Simulation summary

hydroxylated monoclinic HfO$_{2}$($\bar{1}$11) with terminal and bridging OH densities of 2.3 and 2.3 nm⁻² respectively, those unreacted O-H bonds that were held in place (3 per cell) around the step O-H* + SiMe3(NMe2) → O-SiMe3* + HNMe2, in-plane cell area of 1.3 nm²
functional: finite-field PBEsol
remark: not checked against measurements; each bond is taken as a local mode
total IR intensity of their stretching modes before the reaction step (electric field normal to the surface): 62 km/mol